C15H11N5O (P-1)
functional: r²SCAN+rVV10 shifted to the HSE06 gap
static refractive index n(0): 1.89
high-frequency dielectric constant: 3.57
refractive index at 589 nm: 1.98
optical birefringence (λ → ∞): 0.428
Δn(589 nm): 0.546
νd: 9.6

MnSnGeO5 (C2/c)
functional: r²SCAN+U shifted to the HSE06 gap
static refractive index n(0): 1.87
high-frequency dielectric constant: 3.48
refractive index at 589 nm: 1.90
optical birefringence (λ → ∞): 0.038
Δn(589 nm): 0.039
νd: 36